{"compound": "InGaZnO4 in the amorphous phase", "system": "O atom (neighbours In at 2.06 Å (which has 4 O), In at 2.07 Å (4 O), In at 2.17 Å (6 O); 2.48 Å from the defect) at an O vacancy (charge +2; the missing O was bonded to 3 In; nearest metals In at 2.1 Å, In at 2.2 Å, In at 2.4 Å, Ga at 3.2 Å and In at 3.3 Å)", "method": "r²SCAN with a full core hole", "remark": "such values missed their lab check; a learned potential made the glass", "shift in the O K-edge absorption threshold with respect to the same atom without the defect [eV]": -0.09, "O K-edge XAS spectral centroid relative to that of the same atom in the absence of the defect [eV]": -0.20}